{"formula": "EuIn2Ni9", "sg": "P4/mbm", "xc": "DFT (r2SCAN)", "5d orbital population per Eu atom (occupied states)": 2.3, "Eu 5d-band center vs. EF (occupied states) [eV]": -2.98, "4f orbital population per Eu atom (occupied states)": 6.7, "Eu 4f-band center vs. EF (occupied states) [eV]": -0.33, "3d orbital population per Ni atom (occupied states)": 8.8, "Ni 3d-band center vs. EF (occupied states) [eV]": -2.03}
{"formula": "B2Bi2Rh6Sn3", "sg": "P-62m", "xc": "hybrid DFT (HSE06)", "calculated band gap [eV]": 0.00}
{"formula": "BaK2Te4U", "sg": "P2/m", "xc": "r2SCAN+rVV10", "average electron effective mass [mₑ]": 6.30}
{"formula": "Hf4Ni3As8", "sg": "P-4m2", "xc": "DFT (r2SCAN)", "interband imaginary permittivity ε″ at 3 eV": 15, "interband imaginary permittivity ε″ at 5 eV": 10}
{"formula": "Ni4Pt4V", "sg": "I4/mmm", "xc": "DFT (r2SCAN)", "N(EF) including spin-orbit coupling [per eV per atom]": 0.78, "cohesive energy with SOC [eV atom⁻¹]": 5.11}
{"formula": "B3O8Rb2Sb", "sg": "P2_1/c", "xc": "DFT (r2SCAN)", "shear modulus G [GPa]": 34.6, "E [GPa]": 87.1, "Poisson's ratio σ": 0.26, "ρ_calc [g/cc]": 4.01, "modulus of hydrostatic compression [GPa]": 54.6, "A^U": 1.9}
{"formula": "Ir5Mo4Zn", "sg": "P4/mmm", "xc": "DFT (r2SCAN)", "ΔEf [eV atom⁻¹]": -0.32}
{"formula": "Ni3PtS6Tl2", "sg": "P-3m1", "xc": "DFT (r2SCAN)", "sulfur electric field gradient (Vzz) [×10²¹ V/m²]": -5.58, "EFG asymmetry parameter η at the S site": 0.56, "S NQCC (absolute value) [MHz]": 9.36, "position of the highest-frequency peak in the sulfur NQR spectrum [MHz]": 4.92}
{"formula": "AmCaFe2O6", "sg": "P2_1", "xc": "r2SCAN+U", "calcium electric field gradient (Vzz) [×10²¹ V/m²]": -2.44, "EFG asymmetry parameter η at the Ca site": 0.84, "Ca NQCC (absolute value) [MHz]": 2.41, "position of the highest-frequency peak in the calcium NQR spectrum [MHz]": 0.477}
{"formula": "AgO4Te", "sg": "Pca2_1", "xc": "DFT (r2SCAN)", "average Bader volume of Ag [Å³]": 15.0, "average Bader volume of Te [Å³]": 8.7, "average Bader volume of O [Å³]": 12.4}
{"formula": "CrSn(SO4)2", "sg": "C2/m", "xc": "r2SCAN+U", "largest sphere-integrated spin magnetisation [μ_B]": 3.23}
{"formula": "CdMg2O6Os", "sg": "R3", "xc": "DFT (r2SCAN)", "net magnetization [μ_B/atom]": 0.20}